Simulation summary

| Compound | Space group | Functional | ΔE_mix vs. P3m1 CoAgCu₂ and P3m1 NiAgCu₂ [meV atom⁻¹] |
|---|---|---|---|
| CoNiAg2Cu4 | Pm | PET-OMat-S (machine-learned potential) | 8.337 |